First-principles data

Crystal, Symmetry, Case, Functional, Result
LaFe2SnO6, P1, for T = 600 K, r²SCAN+U, "κL along a 2.6 W m-1 K-1; κL,b 2.5 W m-1 K-1; c-axis lattice thermal conductivity 2.2 W m-1 K-1"
CuNb(PO4)2, P21/m, at 600 K, r2SCAN, κph 1.8 W m-1 K-1; lattice thermal conductivity without isotope scattering 1.8 W m-1 K-1; polycrystalline lattice thermal conductivity (100 nm grain size) 1.6 W m-1 K-1; lattice contribution to the thermal diffusivity 0.64 mm²/s; volumetric specific heat at constant volume 2.88 MJ/(m³ K); heat-capacity-weighted anharmonic linewidth (% of frequency) 5.2
MgPdF6, R-3, at 600 K, r2SCAN, "κL along a 4.2 W m-1 K-1; κL,b 4.2 W m-1 K-1; c-axis lattice thermal conductivity 6.0 W m-1 K-1"
Ba4As2S, I-42d, for T = 600 K, r²SCAN+rVV10, κph 0.62 W m-1 K-1; lattice thermal conductivity without isotope scattering 0.62 W m-1 K-1; polycrystalline lattice thermal conductivity (100 nm grain size) 0.55 W m-1 K-1; lattice contribution to the thermal diffusivity 0.51 mm²/s; volumetric specific heat at constant volume 1.22 MJ/(m³ K); heat-capacity-weighted anharmonic linewidth (% of frequency) 6.2
Eu4OBr6, P63mc, for T = 300 K, r²SCAN+rVV10, "κL along a 0.66 W m-1 K-1; κL,b 0.66 W m-1 K-1; c-axis lattice thermal conductivity 0.63 W m-1 K-1"
zircon gadolinium orthovanadate, -, for T = 600 K, r2SCAN, κph 4.1 W m-1 K-1; lattice thermal conductivity without isotope scattering 4.1 W m-1 K-1; polycrystalline lattice thermal conductivity (100 nm grain size) 3.3 W m-1 K-1; lattice contribution to the thermal diffusivity 1.5 mm²/s; volumetric specific heat at constant volume 2.74 MJ/(m³ K); heat-capacity-weighted anharmonic linewidth (% of frequency) 4.2
HfSeS, P3m1, for T = 300 K, r²SCAN+rVV10, κph 10 W m-1 K-1; lattice thermal conductivity without isotope scattering 11 W m-1 K-1; polycrystalline lattice thermal conductivity (100 nm grain size) 5.4 W m-1 K-1; lattice contribution to the thermal diffusivity 6.4 mm²/s; volumetric specific heat at constant volume 1.62 MJ/(m³ K); heat-capacity-weighted anharmonic linewidth (% of frequency) 3.1
AuPO4, C2/c, at 300 K, r2SCAN, κph 12 W m-1 K-1; lattice thermal conductivity without isotope scattering 12 W m-1 K-1; polycrystalline lattice thermal conductivity (100 nm grain size) 6.8 W m-1 K-1; lattice contribution to the thermal diffusivity 6.3 mm²/s; volumetric specific heat at constant volume 1.91 MJ/(m³ K); heat-capacity-weighted anharmonic linewidth (% of frequency) 1.3
orthorhombic distrontium germanide, -, for T = 600 K, r2SCAN, κph 0.71 W m-1 K-1; lattice thermal conductivity without isotope scattering 0.71 W m-1 K-1; polycrystalline lattice thermal conductivity (100 nm grain size) 0.65 W m-1 K-1; lattice contribution to the thermal diffusivity 0.58 mm²/s; volumetric specific heat at constant volume 1.22 MJ/(m³ K); heat-capacity-weighted anharmonic linewidth (% of frequency) 5.7
tetragonal spinel Cu2GeO4, -, for T = 300 K, r2SCAN, "κL along a 27 W m-1 K-1; κL,b 27 W m-1 K-1; c-axis lattice thermal conductivity 6.0 W m-1 K-1"
SrRh2(P2O7)2, P-1, for T = 300 K, r2SCAN, κph 3.2 W m-1 K-1; lattice thermal conductivity without isotope scattering 3.2 W m-1 K-1; polycrystalline lattice thermal conductivity (100 nm grain size) 2.5 W m-1 K-1; lattice contribution to the thermal diffusivity 1.5 mm²/s; volumetric specific heat at constant volume 2.21 MJ/(m³ K); heat-capacity-weighted anharmonic linewidth (% of frequency) 2.1
MgZn2S3, Imm2, for T = 300 K, r2SCAN, "κL along a 19 W m-1 K-1; κL,b 16 W m-1 K-1; c-axis lattice thermal conductivity 17 W m-1 K-1"
ZnGaAlTeSe3, P1, for T = 600 K, r²SCAN+rVV10, κph 3.6 W m-1 K-1; lattice thermal conductivity without isotope scattering 3.7 W m-1 K-1; polycrystalline lattice thermal conductivity (100 nm grain size) 2.3 W m-1 K-1; lattice contribution to the thermal diffusivity 2.3 mm²/s; volumetric specific heat at constant volume 1.60 MJ/(m³ K); heat-capacity-weighted anharmonic linewidth (% of frequency) 1.9
delafossite CuInO2, R-3m, at 600 K, r2SCAN, κph 13 W m-1 K-1; lattice thermal conductivity without isotope scattering 13 W m-1 K-1; polycrystalline lattice thermal conductivity (100 nm grain size) 7.7 W m-1 K-1; lattice contribution to the thermal diffusivity 4.5 mm²/s; volumetric specific heat at constant volume 2.85 MJ/(m³ K); heat-capacity-weighted anharmonic linewidth (% of frequency) 2.7
CaBi2SnO8, Cmmm, for T = 600 K, r2SCAN, "κL along a 5.9 W m-1 K-1; κL,b 3.9 W m-1 K-1; c-axis lattice thermal conductivity 6.7 W m-1 K-1"
MgSc2O4, Fd-3m, for T = 300 K, r2SCAN, κph 23 W m-1 K-1; lattice thermal conductivity without isotope scattering 23 W m-1 K-1; polycrystalline lattice thermal conductivity (100 nm grain size) 11 W m-1 K-1; lattice contribution to the thermal diffusivity 8.8 mm²/s; volumetric specific heat at constant volume 2.62 MJ/(m³ K); heat-capacity-weighted anharmonic linewidth (% of frequency) 1.1
O1-nickel(IV) oxide, -, for T = 300 K, r²SCAN+U+rVV10, "κL along a 410 W m-1 K-1; κL,b 410 W m-1 K-1; c-axis lattice thermal conductivity 5.6 W m-1 K-1"
Ag3VSe4, P-43m, for T = 300 K, r²SCAN+rVV10, κph 1.2 W m-1 K-1; lattice thermal conductivity without isotope scattering 1.2 W m-1 K-1; polycrystalline lattice thermal conductivity (100 nm grain size) 0.87 W m-1 K-1; lattice contribution to the thermal diffusivity 0.90 mm²/s; volumetric specific heat at constant volume 1.39 MJ/(m³ K); heat-capacity-weighted anharmonic linewidth (% of frequency) 4.5
EuSnSbO6, P312, at 600 K, r2SCAN, "κL along a 4.8 W m-1 K-1; κL,b 4.8 W m-1 K-1; c-axis lattice thermal conductivity 3.7 W m-1 K-1"
TiIrZnAl, F-43m, at 300 K, r2SCAN, κph 8.1 W m-1 K-1; lattice thermal conductivity without isotope scattering 8.3 W m-1 K-1; polycrystalline lattice thermal conductivity (100 nm grain size) 6.2 W m-1 K-1; lattice contribution to the thermal diffusivity 3.1 mm²/s; volumetric specific heat at constant volume 2.64 MJ/(m³ K); heat-capacity-weighted anharmonic linewidth (% of frequency) 1.4
CoSF, P2/m, for T = 300 K, r2SCAN, "κL along a 7.7 W m-1 K-1; κL,b 13 W m-1 K-1; c-axis lattice thermal conductivity 4.7 W m-1 K-1"
Y3TaO7, P-1, at 300 K, r2SCAN, κph 2.9 W m-1 K-1; lattice thermal conductivity without isotope scattering 2.9 W m-1 K-1; polycrystalline lattice thermal conductivity (100 nm grain size) 2.2 W m-1 K-1; lattice contribution to the thermal diffusivity 1.2 mm²/s; volumetric specific heat at constant volume 2.46 MJ/(m³ K); heat-capacity-weighted anharmonic linewidth (% of frequency) 3.9
nickel cyanamide, P63/mmc, for T = 600 K, r2SCAN, "κL along a 7.3 W m-1 K-1; κL,b 7.3 W m-1 K-1; c-axis lattice thermal conductivity 8.7 W m-1 K-1"
lanthanum strontium aluminate, I4mm, for T = 600 K, r2SCAN, κph 4.7 W m-1 K-1; lattice thermal conductivity without isotope scattering 4.7 W m-1 K-1; polycrystalline lattice thermal conductivity (100 nm grain size) 3.6 W m-1 K-1; lattice contribution to the thermal diffusivity 1.5 mm²/s; volumetric specific heat at constant volume 3.06 MJ/(m³ K); heat-capacity-weighted anharmonic linewidth (% of frequency) 5.1